hydroxylated (-111) surface of monoclinic HfO2 with 2.3 terminal and 2.3 bridging OH groups per nm², C atom (in C9H16HfN2; bonded to 3 H and N; one of 3 alike) of the adsorbed product of the step O-Hf(C5H5)(NMe2)2* + O → O-Hf(C5H5)(NMe2)(NMeCH2)* + OH (earlier: HfCp(NMe2)3 binds at O-H and loses NMe2 as HNMe2), coverage 0.76 per nm² by PBEsol ΔSCF on r2SCAN+rVV10 geometries (remark: its lab check passed, but had no case like this; the product may have lower forms) → C 1s BE (vs. E_vac of the adsorbate-free surface, one-point calibration to experiment) 290.22 eV
bare Ir(111), C atom (bonded to 3 H and C; C-C 1.49 Å; one of 4 alike) of intact adsorbed Ir(acac)3, coverage 0.63 per nm² by r2SCAN ΔSCF on r2SCAN+rVV10 geometries (remark: its lab check passed, but had no case like this) → binding energy of the C 1s photoemission line (zero at the Fermi level, calibrated using one measured line) 284.80 eV
α-cristobalite SiO2(101) surface with 4.9 single silanol groups per nm², C atom (in C10H26MoN3O; bonded to N and 3 C; one of 2 alike) of the adsorbed product of the step O-Mo(NtBu)2(NMe2)* + H2O → O-Mo(NtBu)(NHtBu)(NMe2)(OH)* (earlier: Mo(NtBu)2(NMe2)2 binds at O-H and loses NMe2 as HNMe2), coverage 0.61 per nm² by PBEsol ΔSCF on r2SCAN+rVV10 geometries (remark: its lab check passed, but had no case like this; the product may have lower forms) → C 1s BE (vs. E_vac of the adsorbate-free surface, one-point calibration to experiment) 291.76 eV
bare β-Si3N4(0001), C atom (bonded to 3 H and N; C-N 1.50 Å; one of 3 alike) of intact adsorbed Hf(NEtMe)4, coverage 0.67 per nm² by r2SCAN ΔSCF on r2SCAN+rVV10 geometries (remark: its lab check passed, but had no case like this; the surface is metastable, as it has a lower form; partly dissociated, with a bond stretched by over 18%) → C 1s BE (vs. E_vac of the adsorbate-free surface, one-point calibration to experiment) 291.16 eV
clean In0.5Ga0.5As(110), C atom (bonded to 3 H and Si; one of 2 alike) of intact adsorbed SiMe2(NMe2)2, coverage 0.69 per nm² by PBEsol ΔSCF on r2SCAN+rVV10 geometries (remark: its lab check passed, but had no case like this; the alloy is an ordered stand-in) → C 1s BE (vs. E_vac of the adsorbate-free surface, one-point calibration to experiment) 289.44 eV
hydroxylated α-Al2O3(0001), with 5.1 terminal OH and 5.1 bridging OH per nm², C atom (in C9H17N2Zr; bonded to 3 H and N; one of 4 alike) of the adsorbed product of the step O-H* + ZrCp(NMe2)3 → O-Zr(C5H5)(NMe2)2* + HNMe2, coverage 0.73 per nm² by r2SCAN ΔSCF on r2SCAN+rVV10 geometries (remark: its lab check passed, but had no case like this; the product may have lower forms) → C 1s BE (vs. E_vac of the adsorbate-free surface, one-point calibration to experiment) 291.67 eV
bare Ge(100) slab with p(2×2) dimer buckling, C atom (in C4H10Ga; bonded to 2 H, C and Ga; one of 2 alike) of reacted GaEt3 (split into C4H10Ga (on Ge) and C2H5 (on Ge)), coverage 0.78 per nm² by HSE06 ΔSCF on r2SCAN+rVV10 geometries (remark: its lab check passed, but had no case like this; other products may be lower) → C 1s BE (vs. E_vac of the adsorbate-free surface, one-point calibration to experiment) 288.12 eV
uncovered (111) face of copper, C atom (in CO; bonded to O, and to 3 Cu of the surface) of the adsorbed product of the step CoCp(CO)2 → Co(C5H5)(CO)* + CO*, coverage 1.14 per nm² by r2SCAN ΔSCF on r2SCAN+rVV10 geometries (remark: its lab check passed, but had no case like this; not fully relaxed in its magnetic state; the product may have lower forms) → binding energy of the C 1s photoemission line (zero at the Fermi level, calibrated using one measured line) 285.65 eV
AlN(0001) with 75% F coverage relative to the top-layer Al sites, C atom (bonded to 3 H and In; C-In 2.14 Å) of intact adsorbed InMe3, coverage 1.00 per nm² by r2SCAN ΔSCF on r2SCAN+rVV10 geometries (remark: its lab check passed, but had no case like this; the slab has an unscreened polarization field; partly dissociated, with a bond stretched by over 18%; the slab's own field lowers the top's lines by roughly 0.55 eV against the substrate's; at best metastable, as a reacted form is lower; a bond of the surface opens) → C 1s BE (vs. E_vac of the adsorbate-free surface, one-point calibration to experiment) 290.80 eV
hydroxylated hexagonal La2O3(0001) (10.0 OH/nm²), C atom (bonded to H and 2 C, and to La of the surface) of intact adsorbed acetylacetone (enol), coverage 0.83 per nm² by HSE06 ΔSCF on r2SCAN+rVV10 geometries (remark: its lab check passed, but had no case like this; one of several forms of this termination; the surface is metastable, as it has a lower form; at best metastable, as a reacted form is lower; a bond of the surface opens; a little less sure, as it converged slowly) → C 1s BE (vs. E_vac of the adsorbate-free surface, one-point calibration to experiment) 287.38 eV
bare Al(111), C atom (bonded to H and 2 C; one of 2 alike) of intact adsorbed CoCp(CO)2, coverage 0.91 per nm² by r2SCAN ΔSCF on r2SCAN+rVV10 geometries (remark: its lab check passed, but had no case like this; partly dissociated, with a bond stretched by over 18%) → binding energy of the C 1s photoemission line (zero at the Fermi level, calibrated using one measured line) 283.82 eV
clean 4H-SiC(11-20) surface, C atom (in C2H5O; bonded to 2 H, O and C) of reacted EtOH (split into C2H5O (on Si) and H (on C)), coverage 0.93 per nm² by PBEsol ΔSCF on r2SCAN+rVV10 geometries (remark: other products may be lower) → C 1s BE (vs. E_vac of the adsorbate-free surface, one-point calibration to experiment) 291.10 eV, EB(C 1s) − EB(substrate C 1s) 3.00 eV
bare (010)-oriented β-Ga2O3 surface, C atom (bonded to 2 O and C, and to O of the surface) of intact adsorbed acetic acid, coverage 0.73 per nm² by PBEsol ΔSCF on r2SCAN+rVV10 geometries (remark: its lab check passed, but had no case like this; the surface is metastable, as it has a lower form; at best metastable, as a reacted form is lower; a bond of the surface opens) → C 1s BE (vs. E_vac of the adsorbate-free surface, one-point calibration to experiment) 294.66 eV
Ru(0001) with 1 ML of H in fcc sites, C atom (in C12H31MoN4, which has no bond to the surface; bonded to 3 H and C; one of 6 alike) of reacted Mo(NtBu)2(NMe2)2 (turned into C12H31MoN4 (with H from the slab, with no bond to the surface)), coverage 0.63 per nm² by RPBE ΔSCF on r2SCAN+rVV10 geometries (remark: its lab check passed, but had no case like this; other products may be lower; the hole is probably overscreened in this small cell; a charge-transfer final state, so the main line may lie higher) → binding energy of the C 1s photoemission line (zero at the Fermi level, calibrated using one measured line) 285.88 eV
clean TiN(100), C atom (in C3H8N; bonded to 3 H and C) of the adsorbed product of the step Zr(NEtMe)4 → Zr(NEtMe)3* + NEtMe*, coverage 0.86 per nm² by PBEsol ΔSCF on r2SCAN+rVV10 geometries (remark: its lab check passed, but had no case like this; the product may have lower forms; the hole is probably overscreened in this small cell) → binding energy of the C 1s photoemission line (zero at the Fermi level, calibrated using one measured line) 285.72 eV
(2×1)-reconstructed bare diamond(100) surface with unbuckled dimers, surface C atom (bonded to 3 C, and to C of the adsorbate; 0.1 Å above the adsorbate-free surface's top heavy atom; one of 4 alike) beside intact adsorbed pyridine, coverage 0.99 per nm² by HSE06 ΔSCF on r2SCAN+rVV10 geometries → C 1s BE (vs. E_vac of the adsorbate-free surface, one-point calibration to experiment) 290.39 eV, EB(C 1s) − EB(substrate C 1s) -0.61 eV
bare Co(0001), C atom (in C4O4W; bonded to O and W; one of 3 alike) of the adsorbed product of the step W(CO)5* → W(CO)4* + CO* (earlier: W(CO)6 dissociates at its bond to CO), coverage 1.19 per nm² by PBEsol ΔSCF on r2SCAN+rVV10 geometries (remark: its lab check passed, but had no case like this; the product may have lower forms) → binding energy of the C 1s photoemission line (zero at the Fermi level, calibrated using one measured line) 285.55 eV
bare Pd(111), C atom (bonded to 3 H and C; one of 2 alike) of intact adsorbed acetylacetone (enol), coverage 0.95 per nm² by PBEsol ΔSCF on r2SCAN+rVV10 geometries (remark: its lab check passed, but had no case like this) → binding energy of the C 1s photoemission line (zero at the Fermi level, calibrated using one measured line) 284.22 eV
bare cubic TaN(100), distorted, C atom (bonded to 3 H and In, and to Ta of the surface; one of 2 alike) of intact adsorbed InMe3, coverage 0.65 per nm² by RPBE ΔSCF on r2SCAN+rVV10 geometries (remark: its lab check passed, but had no case like this; the thin slab distorts; the surface is metastable, as it has a lower form; the slab is probably too thin, so it may be 0.4 eV off; at best metastable, as a reacted form is lower) → binding energy of the C 1s photoemission line (zero at the Fermi level, calibrated using one measured line) 284.61 eV
Si(100)-(2×1) with two F atoms per dimer, one at each end, C atom (in C4F5; bonded to 2 F and C; C-F 1.30 to 1.31 Å, C-C 1.34 Å) of reacted hexafluorobutadiene (split into C4F5 (on Si) and F (on Si)), coverage 0.85 per nm² by HSE06 ΔSCF on r2SCAN+rVV10 geometries (remark: its lab check passed, but had no case like this; other products may be lower; less sure, as electrons probably drifted into a level that the hole pulls down) → C 1s BE (vs. E_vac of the adsorbate-free surface, one-point calibration to experiment) 295.43 eV
clean GaN(10-10), C atom (in C6H16NSi; bonded to H, 2 C and N; one of 2 alike) of reacted SiH3(NiPr2) (split into C6H16NSi (on Ga and N) and H (on Ga)), coverage 1.01 per nm² by HSE06 ΔSCF on r2SCAN+rVV10 geometries (remark: its lab check passed, but had no case like this; other products may be lower) → C 1s BE (vs. E_vac of the adsorbate-free surface, one-point calibration to experiment) 291.47 eV
uncovered (110) face of tungsten, C atom (in CH2; bonded to 2 H, and to 3 W of the surface) of the adsorbed product of the step Me* → CH2* + H* (earlier: Me is adsorbed alone), coverage 0.88 per nm² by r2SCAN ΔSCF on r2SCAN+rVV10 geometries (remark: its lab check passed, but had no case like this; the product may have lower forms) → binding energy of the C 1s photoemission line (zero at the Fermi level, calibrated using one measured line) 283.55 eV
bare (101) surface of anatase TiO2, C atom (bonded to O and 2 C) of intact adsorbed hexafluoroacetylacetone (enol), coverage 0.86 per nm² by PBEsol ΔSCF on r2SCAN+rVV10 geometries (remark: its lab check passed, but had no case like this; at best metastable, as a reacted form is lower) → C 1s BE (vs. E_vac of the adsorbate-free surface, one-point calibration to experiment) 291.90 eV
clean MgO(100), C atom (bonded to O and Mo; one of 5 alike) of intact adsorbed Mo(CO)6, coverage 0.71 per nm² by r2SCAN ΔSCF on r2SCAN+rVV10 geometries (remark: its lab check passed, but had no case like this; a bond of the surface opens; less sure, as electrons probably drifted into a level that the hole pulls down) → C 1s BE (vs. E_vac of the adsorbate-free surface, one-point calibration to experiment) 291.11 eV